Simulation summary

Compound & Space group & Case & measured & Functional & Theoretical energy band gap [eV] \\
\hline
Nb$_{6}$GeSb & P$\bar{4}$m2 & 2/2 SL & - & DFT (r2SCAN) & 0.00 \\
Cd$_{2}$Ga$_{2}$O$_{5}$ & R3m & - & - & TASK & 1.12 \\
Pb3SnSeSTe2 & Cm, #8 & (1+1) SL & - & hybrid DFT (HSE06) & 0.95 \\
CdCN$_{2}$ (cadmium cyanamide) & R$\bar{3}$m & - & - & r²SCAN+D3(BJ) & 2.81 \\
MnCo3Al4 & P4/mmm & - & - & DFT (PBEsol) & 0.00 \\
CdInSbSe & R3m & - & - & HSE12s & 0.46 \\
ordered TaAs$_{0.5}$P$_{0.5}$ & Cm & - & - & hybrid DFT (HSE06) & 0.00 \\
BaSr$_{2}$TeSe$_{2}$ & Cc & - & - & DD-RSH-CAM & 3.10 \\
EuZnGe & P6$_{3}$/mmc & - & - & DFT (PBEsol) & 0.00 \\
PbSnSe$_{2}$ & - & ultrathin sheet, parallel bilayer, Pb-on-Sn stacking & - & hybrid DFT (HSE06) & 0.00 \\
Nb$_{6}$AlSb & F4$_{1}$32 & 2/2 SL & - & OFR2 & 0.00 \\
CdBr$_{2}$ (cadmium bromide) & - & ultrathin sheet, two monolayers in the same orientation, bromine above bromine & - & PBEsol+D3 & 3.05 \\
LiCo$_{2}$Si & Fm$\bar{3}$m & - & - & HSE12s & 0.00 \\
Al2SeS & Cmmm & 1 + 1 superlattice & - & PBEsol+D3(BJ) & 0.37 \\
K6OSeS & P-3m1 & (2+2) SL & - & hybrid DFT (HSE06) & 2.92 \\
GeS2 & P42/nmc & - & GeS2 (amorphous): optical gap 3.2 eV (298 K, approximate) & evGW0@r²SCAN & 2.94 \\